{"compound": "amorphous Ga-Zn oxide (Ga:Zn = 1:1)", "system": "O atom (bonded to 2 Ga and 1 Zn at 1.81 to 2.03 Å), defect-free, quenched sample 5", "method": "LAK on r2SCAN geometries", "remark": "such values missed their lab check; a learned potential made the glass", "¹⁷O quadrupole coupling C_Q (eQV_zz/h) [MHz]": 4.87}
{"compound": "amorphous In-Ga-Zn-O (In:Ga:Zn = 3:2:1)", "system": "O atom (bonded to 1 In, 1 Ga and 2 Zn; 3.60 Å from the defect) at an O vacancy holding one H (charge +1; as H on metal; the missing O was bonded to 1 In, 2 Ga and 1 Zn; nearest metals Ga at 1.9 Å, In at 2.4 Å, Zn at 2.5 Å, Ga at 2.6 Å and Ga at 3.5 Å)", "method": "LAK on r2SCAN geometries", "remark": "such values missed their lab check; a learned potential made the glass", "¹⁷O quadrupole coupling C_Q (eQV_zz/h) [MHz]": 1.85}
{"compound": "amorphous oxide of In and Zn in the atomic ratio 2:1", "system": "O atom (bonded to 1 In and 3 Zn; 3.88 Å from the defect) at interstitial H (charge -1; as a hydroxyl; nearest metals Zn at 2.4 Å, Zn at 2.6 Å, In at 2.7 Å, In at 2.8 Å and In at 2.8 Å)", "method": "r2SCAN", "remark": "such values missed their lab check; a learned potential made the glass; it may ionize in a larger cell; metals trap two of the electrons, and in HSE06 such forms are almost never as stable as charge +1", "¹⁷O quadrupole coupling C_Q (eQV_zz/h) [MHz]": 1.23, "electric field gradient asymmetry parameter": 0.14}
{"compound": "amorphous oxide of Ga and Zn in the atomic ratio 1:2", "system": "O atom (bonded to 2 Ga and 1 Zn; 3.38 Å from the defect) at an O vacancy (charge +2; the missing O was bonded to 1 Ga and 3 Zn; nearest metals Zn at 2.3 Å, Zn at 2.8 Å, Zn at 3.3 Å, Zn at 3.3 Å and Zn at 3.6 Å)", "method": "HSE06 on r2SCAN geometries", "remark": "such values missed their lab check; a learned potential made the glass; includes a lasting rearrangement of the glass", "¹⁷O quadrupole coupling C_Q (eQV_zz/h) [MHz]": 5.05}
{"compound": "amorphous In-Ga-Zn-O (In:Ga:Zn = 10:1:1)", "system": "O atom (bonded to 4 In; 3.41 Å from the defect) (the lower in coupling of 2 such) at an O vacancy (charge +2; the missing O was bonded to 2 In and 1 Zn; nearest metals Zn at 2.2 Å, In at 2.3 Å, In at 2.9 Å, Ga at 3.0 Å and In at 3.6 Å)", "method": "r2SCAN", "remark": "such values missed their lab check; a learned potential made the glass", "¹⁷O quadrupole coupling C_Q (eQV_zz/h) [MHz]": 0.89, "electric field gradient asymmetry parameter": 0.74}
{"compound": "amorphous In-Ga-Zn-O (In:Ga:Zn = 2:3:1)", "system": "O atom (bonded to 2 Ga and 1 Zn; 2.66 Å from the defect) at an O vacancy with one H 2.0 Å away (charge -1; as H on metal; the missing O was bonded to 1 In and 2 Ga; the metals nearest to the vacant site are In at 1.5 Å, Ga at 2.0 Å, Ga at 2.6 Å, Zn at 3.3 Å and Ga at 3.4 Å)", "method": "LAK on r2SCAN geometries", "remark": "such values missed their lab check; a learned potential made the glass; it may ionize in a larger cell; metals trap two of the electrons, and in HSE06 such forms are almost never as stable as charge +1", "¹⁷O quadrupole coupling C_Q (eQV_zz/h) [MHz]": 5.21}
{"compound": "amorphous oxide of In and Zn in the atomic ratio 5:1", "system": "O atom (bonded to 3 In; 3.26 Å from the defect) at an O vacancy holding one H (charge +1; as H on metal; the missing O was bonded to 3 In; nearest metals In at 2.0 Å, In at 2.3 Å, In at 2.3 Å, Zn at 3.0 Å and In at 3.4 Å)", "method": "LAK on r2SCAN geometries", "remark": "such values missed their lab check; a learned potential made the glass", "¹⁷O quadrupole coupling C_Q (eQV_zz/h) [MHz]": 4.22}
{"compound": "amorphous oxide of Ga and Zn in the atomic ratio 2:1", "system": "O atom (bonded to 2 Ga and 1 Zn; 2.67 Å from the defect) at an O vacancy holding two H (charge +2; as one H on metal and a hydroxyl; the missing O was bonded to 2 Ga and 1 Zn; nearest metals Ga at 1.8 Å, Ga at 1.9 Å, Zn at 3.2 Å, Ga at 3.4 Å and Ga at 3.5 Å)", "method": "LAK on r2SCAN geometries", "remark": "such values missed their lab check; a learned potential made the glass", "¹⁷O quadrupole coupling C_Q (eQV_zz/h) [MHz]": 4.62}
{"compound": "amorphous oxide of Ga and Zn in the atomic ratio 5:1", "system": "O atom (bonded to 3 Ga; 3.25 Å from the defect) at an O vacancy (charge 0; the missing O was bonded to 3 Ga; nearest metals Ga at 1.5 Å, Ga at 1.6 Å, Ga at 2.3 Å, Ga at 3.4 Å and Ga at 3.4 Å)", "method": "LAK on r2SCAN geometries", "remark": "such values missed their lab check; a learned potential made the glass", "¹⁷O quadrupole coupling C_Q (eQV_zz/h) [MHz]": 4.79}
{"compound": "amorphous oxide of In and Ga in the atomic ratio 1:2", "system": "O atom (bonded to 1 In and 2 Ga at 1.90 to 2.07 Å), defect-free, quenched sample 8", "method": "LAK on r2SCAN geometries", "remark": "such values missed their lab check; a learned potential made the glass", "¹⁷O quadrupole coupling C_Q (eQV_zz/h) [MHz]": 3.93}
{"compound": "amorphous oxide of In and Ga in the atomic ratio 2:1", "system": "O atom (bonded to 1 In and 2 Ga; 2.58 Å from the defect) at interstitial H (charge -1; as H on metal; nearest metals In at 1.7 Å, Ga at 2.6 Å, In at 2.8 Å, In at 3.0 Å and In at 3.4 Å)", "method": "LAK on r2SCAN geometries", "remark": "such values missed their lab check; a learned potential made the glass; usually not the lowest form at this charge; includes a lasting rearrangement of the glass", "¹⁷O quadrupole coupling C_Q (eQV_zz/h) [MHz]": 5.36}
{"compound": "amorphous In-Ga-Zn oxide (In:Ga:Zn = 3:1:1)", "system": "O atom (bonded to 1 In and 2 Ga at 1.85 to 2.21 Å), defect-free, quenched sample 6", "method": "LAK on r2SCAN geometries", "remark": "such values missed their lab check; a learned potential made the glass", "¹⁷O quadrupole coupling C_Q (eQV_zz/h) [MHz]": 3.18}
{"compound": "amorphous In-Ga-Zn oxide (In:Ga:Zn = 2:1:1)", "system": "O atom (bonded to 2 In and 1 Zn; 3.66 Å from the defect) at interstitial H (charge -1; as a hydroxyl; nearest metals Zn at 2.6 Å, Ga at 2.7 Å, In at 2.7 Å, In at 2.7 Å and Zn at 3.1 Å)", "method": "HSE06 on r2SCAN geometries", "remark": "such values missed their lab check; a learned potential made the glass; it may ionize in a larger cell; metals trap two of the electrons, and in HSE06 such forms are almost never as stable as charge +1", "¹⁷O quadrupole coupling C_Q (eQV_zz/h) [MHz]": 6.20}
{"compound": "amorphous In-Ga oxide (In:Ga = 3:1)", "system": "O atom (bonded to 3 In; 2.38 Å from the defect) at interstitial H (charge -1; as H on metal; nearest metals In at 2.0 Å, In at 2.1 Å, In at 2.1 Å, In at 2.4 Å and In at 4.0 Å)", "method": "HSE06 on r2SCAN geometries", "remark": "such values missed their lab check; a learned potential made the glass; usually not the lowest form at this charge", "¹⁷O quadrupole coupling C_Q (eQV_zz/h) [MHz]": 6.23}
{"compound": "amorphous In-Ga-Zn-O (In:Ga:Zn = 2:1:2)", "system": "O atom (bonded to 1 In and 2 Zn; to 1 In, 1 Ga and 2 Zn without the defect; 2.60 Å from the defect) at interstitial H (charge +1; as a hydroxyl; nearest metals Zn at 2.3 Å, Ga at 2.5 Å, Zn at 2.5 Å, In at 2.7 Å and Ga at 2.9 Å)", "method": "LAK on r2SCAN geometries", "remark": "such values missed their lab check; a learned potential made the glass", "¹⁷O quadrupole coupling C_Q (eQV_zz/h) [MHz]": -2.59}
{"compound": "amorphous form of In₂O₃", "system": "O atom (bonded to 4 In at 2.06 to 2.59 Å), defect-free, quenched sample 5", "method": "LAK on r2SCAN geometries", "remark": "such values missed their lab check; a learned potential made the glass", "¹⁷O quadrupole coupling C_Q (eQV_zz/h) [MHz]": -2.12}
{"compound": "amorphous InGaZnO4 (cooled at 270 K/ps)", "system": "O atom (bonded to 1 In, 1 Ga and 1 Zn; 3.41 Å from the defect) at interstitial H (charge +1; as a hydroxyl; nearest metals Zn at 2.6 Å, In at 2.6 Å, In at 2.7 Å, Zn at 2.9 Å and Ga at 3.2 Å)", "method": "HSE06 on r2SCAN geometries", "remark": "such values missed their lab check; a learned potential made the glass; includes a lasting rearrangement of the glass", "¹⁷O quadrupole coupling C_Q (eQV_zz/h) [MHz]": 4.24}
{"compound": "amorphous oxide of In and Ga in the atomic ratio 1:5", "system": "O atom (bonded to 1 In and 2 Ga at 1.84 to 2.04 Å), defect-free, quenched sample 3", "method": "r2SCAN with semicore states", "remark": "such values missed their lab check; a learned potential made the glass", "¹⁷O quadrupole coupling C_Q (eQV_zz/h) [MHz]": 5.15}
{"compound": "amorphous In-Ga-Zn-O (In:Ga:Zn = 1:4:1)", "system": "O atom (bonded to 3 Ga; 3.58 Å from the defect) at interstitial H (charge +1; as a hydroxyl; nearest metals Ga at 2.4 Å, Ga at 2.4 Å, Ga at 2.7 Å, In at 3.1 Å and Ga at 3.1 Å)", "method": "r2SCAN", "remark": "such values missed their lab check; a learned potential made the glass", "¹⁷O quadrupole coupling C_Q (eQV_zz/h) [MHz]": 6.06, "electric field gradient asymmetry parameter": 0.12}
{"compound": "amorphous form of Ga₂O₃", "system": "O atom (bonded to 3 Ga; 3.23 Å from the defect) at an O vacancy with one H 3.0 Å away (charge -1; as H on metal; the missing O was bonded to 3 Ga; the metals nearest to the vacant site are Ga at 1.0 Å, Ga at 1.8 Å, Ga at 2.5 Å, Ga at 3.0 Å and Ga at 3.2 Å)", "method": "r2SCAN", "remark": "such values missed their lab check; a learned potential made the glass; metals trap two of the electrons; includes a lasting rearrangement of the glass; the sign means little, as η is near 1", "¹⁷O quadrupole coupling C_Q (eQV_zz/h) [MHz]": 4.28, "electric field gradient asymmetry parameter": 0.90}
{"compound": "amorphous oxide of In and Zn in the atomic ratio 1:1", "system": "O atom (bonded to 1 In and 3 Zn; 3.08 Å from the defect) at interstitial H (charge -1; as a hydroxyl; nearest metals In at 2.6 Å, Zn at 2.6 Å, In at 2.6 Å, In at 2.9 Å and Zn at 2.9 Å)", "method": "HSE06 on r2SCAN geometries", "remark": "such values missed their lab check; a learned potential made the glass; metals trap two of the electrons, and in HSE06 such forms are almost never as stable as charge +1; includes a lasting rearrangement of the glass", "¹⁷O quadrupole coupling C_Q (eQV_zz/h) [MHz]": 2.43}
{"compound": "amorphous In-Ga-Zn oxide (In:Ga:Zn = 1:3:2)", "system": "O atom (bonded to 2 Ga and 2 Zn; 3.05 Å from the defect) at an O vacancy (charge 0; the missing O was bonded to 2 Ga and 1 Zn; nearest metals Ga at 1.5 Å, Ga at 1.6 Å, Zn at 1.9 Å, Ga at 3.5 Å and Zn at 3.5 Å)", "method": "r2SCAN", "remark": "such values missed their lab check; a learned potential made the glass", "¹⁷O quadrupole coupling C_Q (eQV_zz/h) [MHz]": -2.85, "electric field gradient asymmetry parameter": 0.46}
{"compound": "amorphous oxide of In and Zn in the atomic ratio 1:2", "system": "O atom (bonded to 2 In and 1 Zn; 2.68 Å from the defect) at interstitial H (charge -1; as a hydroxyl; nearest metals Zn at 2.4 Å, Zn at 2.4 Å, Zn at 2.4 Å, Zn at 2.4 Å and In at 2.5 Å)", "method": "HSE06 on r2SCAN geometries", "remark": "such values missed their lab check; a learned potential made the glass; it may ionize in a larger cell; metals trap two of the electrons, and in HSE06 such forms are almost never as stable as charge +1", "¹⁷O quadrupole coupling C_Q (eQV_zz/h) [MHz]": 4.92}
{"compound": "amorphous In-Ga oxide (In:Ga = 1:1)", "system": "O atom (bonded to 2 In and 1 Ga; 3.68 Å from the defect) at an O vacancy with one H 3.0 Å away (charge +1; as H on metal; the missing O was bonded to 2 In and 2 Ga; the metals nearest to the vacant site are In at 2.2 Å, Ga at 2.4 Å, Ga at 2.4 Å, In at 2.8 Å and Ga at 3.4 Å)", "method": "r2SCAN", "remark": "such values missed their lab check; a learned potential made the glass", "¹⁷O quadrupole coupling C_Q (eQV_zz/h) [MHz]": 4.62, "electric field gradient asymmetry parameter": 0.66}
{"compound": "amorphous In-Ga-Zn-O (In:Ga:Zn = 4:1:1)", "system": "O atom (bonded to 1 In, 1 Ga and 1 Zn at 1.82 to 2.11 Å), defect-free, quenched sample 5", "method": "LAK on r2SCAN geometries", "remark": "such values missed their lab check; a learned potential made the glass", "¹⁷O quadrupole coupling C_Q (eQV_zz/h) [MHz]": 4.26}
{"compound": "amorphous oxide of Ga and Zn in the atomic ratio 1:5", "system": "O atom (bonded to 1 Ga and 3 Zn; 3.56 Å from the defect) at interstitial H (charge +1; as a hydroxyl; nearest metals Zn at 2.3 Å, Zn at 2.3 Å, Zn at 2.4 Å, Zn at 2.6 Å and Zn at 2.9 Å)", "method": "HSE06 on r2SCAN geometries", "remark": "such values missed their lab check; a learned potential made the glass", "¹⁷O quadrupole coupling C_Q (eQV_zz/h) [MHz]": -1.69}